First-principles data

At the ωB97M-V//ωB97X-D3(BJ) level, the homogeneous gas-phase protolytic reaction between GaF<sub>2</sub>I and HI producing GaFI<sub>2</sub> and HF shows a quantum tunnelling correction factor at 100 °C from the Eckart model for the highest transition state of 1, a quantum tunnelling correction factor at 200 °C from the Eckart model for the highest transition state of 1, a quantum tunnelling correction factor at 300 °C from the Eckart model for the highest transition state of 1 and a quantum tunnelling correction factor at 400 °C from the Eckart model for the highest transition state of 1. At the ωB97M-V//ωB97X-D3(BJ) level, the gas-phase ligand exchange AlH2(CH3) + SiH4 → AlH3 + SiH3CH3 shows a quantum tunnelling correction factor at 100 °C from the Eckart model for the highest transition state of 1.1, a quantum tunnelling correction factor at 200 °C from the Eckart model for the highest transition state of 1.1, a quantum tunnelling correction factor at 300 °C from the Eckart model for the highest transition state of 1 and a quantum tunnelling correction factor at 400 °C from the Eckart model for the highest transition state of 1. According to ωB97M-V//ωB97X-D3(BJ), the gas-phase oxidative addition Pt(CH3)2(cod) + HBr → PtH(CH3)2(cod)Br (cod: 1,5-cyclooctadiene) has a quantum tunnelling correction factor at 100 °C from the Eckart model for the highest transition state of 1.1, a quantum tunnelling correction factor at 200 °C from the Eckart model for the highest transition state of 1.1, a quantum tunnelling correction factor at 300 °C from the Eckart model for the highest transition state of 1 and a quantum tunnelling correction factor at 400 °C from the Eckart model for the highest transition state of 1. According to ωB97M-V//ωB97X-D3(BJ), the gas-phase ligand exchange CrO2Cl2 + Al(N(CH3)2)3 → CrO2(N(CH3)2)Cl + Al(N(CH3)2)2Cl has a quantum tunnelling correction factor at 100 °C from the Eckart model for the highest transition state of 1, a quantum tunnelling correction factor at 200 °C from the Eckart model for the highest transition state of 1, a quantum tunnelling correction factor at 300 °C from the Eckart model for the highest transition state of 1 and a quantum tunnelling correction factor at 400 °C from the Eckart model for the highest transition state of 1. According to ωB97M-V//ωB97X-D3(BJ), the gas-phase silylation Co(tmeda)Cl2 + SiH2Cl2 → Co(SiHCl2)(tmeda)Cl + HCl (tmeda: tetramethylethylenediamine) has a quantum tunnelling correction factor at 100 °C from the Eckart model for the highest transition state of 1.4, a quantum tunnelling correction factor at 200 °C from the Eckart model for the highest transition state of 1.2, a quantum tunnelling correction factor at 300 °C from the Eckart model for the highest transition state of 1.1 and a quantum tunnelling correction factor at 400 °C from the Eckart model for the highest transition state of 1.1. At the ωB97M-V//ωB97X-D3(BJ) level, the metathesis reaction NbH<sub>3</sub>Cl<sub>2</sub> + SiH<sub>4</sub> → NbH<sub>4</sub>Cl + SiH<sub>3</sub>Cl in the gas phase shows a quantum tunnelling correction factor at 100 °C from the Eckart model for the highest transition state of 1, a quantum tunnelling correction factor at 200 °C from the Eckart model for the highest transition state of 1, a quantum tunnelling correction factor at 300 °C from the Eckart model for the highest transition state of 1 and a quantum tunnelling correction factor at 400 °C from the Eckart model for the highest transition state of 1. At the ωB97M-V//ωB97X-D3(BJ) level, the homogeneous gas-phase protolytic reaction between Ta(CH<sub>3</sub>)Cl<sub>4</sub> and HCl producing TaCl<sub>5</sub> and CH<sub>4</sub> shows a quantum tunnelling correction factor at 100 °C from the Eckart model for the highest transition state of 1.2, a quantum tunnelling correction factor at 200 °C from the Eckart model for the highest transition state of 1.1, a quantum tunnelling correction factor at 300 °C from the Eckart model for the highest transition state of 1.1 and a quantum tunnelling correction factor at 400 °C from the Eckart model for the highest transition state of 1.1. According to ωB97M-V//ωB97X-D3(BJ), the ligand-exchange pathway from WBr5 + GeH4 to WHBr4 + GeH3Br in the gas phase has a quantum tunnelling correction factor at 100 °C from the Eckart model for the highest transition state of 1, a quantum tunnelling correction factor at 200 °C from the Eckart model for the highest transition state of 1, a quantum tunnelling correction factor at 300 °C from the Eckart model for the highest transition state of 1 and a quantum tunnelling correction factor at 400 °C from the Eckart model for the highest transition state of 1.